hexagonal MnAuAl [P6_3/mmc] | r²SCAN | volume: 16 Å³ per atom
tetragonal TaVFe2 [P4/mmm] | r²SCAN | volume: 14 Å³ per atom